Simulation summary

## gaseous CHF2O, name: difluoromethoxy radical
binary-encounter-Bethe (BEB) theory on G0W0 levels//ωB97X-D3(BJ) results
remark: this method missed its lab check
peak total electron-impact ionization cross section: 5.67 Å²

## amorphous In-Ga mixed oxide with a molar In-to-Ga ratio of 1:5, H atom (neighbours Ga at 1.89 Å (which has 5 O), In at 1.94 Å (6 O); nearest O at 2.46 and 2.59 Å) at interstitial H (charge -1; as H on metal; nearest metals Ga at 1.9 Å, In at 1.9 Å, Ga at 3.0 Å, Ga at 3.2 Å and Ga at 3.5 Å)
LAK on r²SCAN geometries results
remark: such values missed their lab check, which had only other elements; a learned potential made the glass; usually not the lowest form at this charge
quadrupole coupling C_Q of ²H: 0.039 MHz
field-gradient asymmetry η: 0.40

## charge-compensated Sr-doped tetragonal Hf₀.₅Zr₀.₅O₂ (P42/nmc) with Sr on 3.12% of cation sites and vacancies on 1.56% of O sites, clamped to the polar phase's (001) plane at -3% biaxial strain, in its own lowest orientation, one quasi-random Zr16Hf15SrO63 cell
LDA results
remark: the same calculation in r2SCAN+rVV10 missed its lab check
energy relative to the polar Pca21 film: -2.4 meV per formula unit

## gas-phase ion-pair formation e⁻ + Nb(NMe2) → Nb⁻ + NMe2⁺ (rearranged) + e⁻
ωB97M-V//ωB97X-D3(BJ) results
remark: not checked against measurements; an atom's spin-orbit lowering may be too small
thermochemical threshold energy at 0 K: 8.40 eV

## bare c(4×4)β-reconstructed GaAs(001) surface, reaction H2Se(g) → SeH* + H* (dissociative adsorption) at the two atoms of one dimer (bare As and bare As), the dimer is the middle one of its block, 1.28 nm² cell
r²SCAN+rVV10 results
remark: not checked against measurements
adsorption energy before reaction (negative if bound): -0.24 eV
reaction energy (from the separated reactants to the product): 0.60 eV

## Mo/Ta(110), single adatom at a close-packed step
transition-state theory on r²SCAN+rVV10 with PBEsol's prefactor results
remark: this method missed its lab check on barriers; the program warned about an electronic state; the slab's magnetism may be an artefact
rate per path of descending the step by a hop (25 °C): 6.2e-25 s⁻¹
rate per path of descending the step by a hop (100 °C): 1.4e-17 s⁻¹
rate per path of descending the step by a hop (250 °C): 3.6e-09 s⁻¹
rate per path of descending the step by a hop (400 °C): 0.00016 s⁻¹

## amorphous In-Zn oxide (In:Zn = 1:5), Zn atom (bonded to 4 O at 1.90 to 2.02 Å), defect-free, quenched sample 6
r2SCAN results
remark: such values missed their lab check; a learned potential made the glass
quadrupole coupling C_Q of ⁶⁷Zn: 19.7 MHz
field-gradient asymmetry η: 0.59

## beta-Si3N4 (P63/m), B on Si's site next to Si on N's site, on the N site with 3 Si neighbours at a mean 1.73 Å, net spin 0 μB at charge 0 and 1 μB at charge -1
r2SCAN results
remark: the same atoms are lower as another defect; one charge is never the lowest (negative U); such values missed their lab check
emission width at 0 K (hole capture at charge -1): 0.45 eV